Q: What does DD-PBE0 give for F on O's site in amorphous InGaZnO4 of low density (5.53 g/cm³) (at an O site originally bonded to Ga at 1.81 Å, Ga at 1.90 Å, In at 2.14 Å) (remark: a learned potential made the glass; not checked against measurements; one site in one model)?
A: The V_O filling energy per ½F2 (charge 0 vacant, +1 occupied, ε_F at the CBM, negative if energy is released) is -4.13 eV and the V_O filling energy per ½F2 (charge +2 vacant, +1 occupied, ε_F at the CBM, negative if energy is released) is -4.70 eV.